When a vacancy–Fe defect pair (V_{N}–Fe_{Ga}) in hexagonal gallium(III) nitride (charge 0, spin 2, about Cs symmetry, nucleus: Ga with 3 N at 1.94 Å, 3.08 Å from the atom with the most spin) is calculated with HSE06, the quadrupole coupling eQVzz/h of ⁶⁹Ga is 41.5 MHz, the field-gradient asymmetry η is 0.05, the net spin on the atom (in its Voronoi cell) is 0.013 electrons, the net s spin on the atom (in its PAW sphere) is 0.002 electrons, the net p spin on the atom (in its PAW sphere) is 0.004 electrons and the net d spin on the atom (in its PAW sphere) is 0.001 electrons.
When P at the O position in β-gallia (charge 0, spin 1/2, on the O site with 3 Ga at a mean 1.91 Å, about Cs symmetry, nucleus: Ga with 4 O at 1.84 to 1.87 Å, 3.06 Å from the atom with the most spin, mean of 2 alike) is calculated with PBEsol on HSE06 geometries (remark: this charge is never the stable one), the quadrupole coupling eQVzz/h of ⁶⁹Ga is 18.1 MHz and the net spin on the atom (in its Voronoi cell) is 0.011 electrons.
We ran r2SCAN on HSE06 geometries on an oxygen–indium divacancy (V_{O}–V_{In}) in IGZO in P2/m (Ga and Zn ordered in rows, charge 0, spin 1/2, on the In site with 6 O at a mean 2.19 Å and the O site with 3 In and 1 Zn at a mean 2.12 Å, about Cs symmetry, nucleus: Ga with 5 O at 1.86 to 2.22 Å, 4.61 Å from the atom with the most spin, mean of 2 alike) and found that its quadrupole coupling eQVzz/h of ⁶⁹Ga is -9.75 MHz and its net spin on the atom (in its Voronoi cell) is 0.000 electrons.